First-principles data

SnAt2, sheet, two layers, turned 180°, At over Sn
functional: HSE06
conduction band minimum below the vacuum level: 3.8 eV

TaOF₂ in P4/mmm, #123
functional: SCAN+rVV10
N(E) within ~0.4 eV of EF: 0.455 states/eV per atom

HfRh₂As₂ in P3̄m1, #164
functional: PBEsol
formation energy: -0.6 eV atom⁻¹

Ca₂LaScCu₂Se₆ in P1̄, #2, 2 + 2 superlattice
functional: HSE06
calculated band gap: 1.5 eV